Simulation summary

| formula | symmetry | system | theory | remark | defect formation energy [eV] |
|---|---|---|---|---|---|
| MoN | P63/mmc | neutral N vacancy, 32-atom cell, Mo-rich | PBE | - | 0.40 |
| Ba2Hf7O16 | R-3 | neutral Hf vacancy (6-fold site), 25-atom cell, from the pure elements | SevenNet-0 (machine-learned potential) | - | 17.26 |
| Hf2O8TiZr | Pm, #6 | neutral vacant oxygen site (next to 2 Hf and 1 Ti), 24-atom host supercell, chemical potentials taken from the elemental phases | RPBE | doubtful: it includes the strain energy of another functional's geometry | 4.88 |
| BaF8Sr3 | Pm-3m, #221 | neutral interstitial hydrogen, 24-atom host supercell, chemical potentials taken from the elemental phases | PBE | - | 2.42 |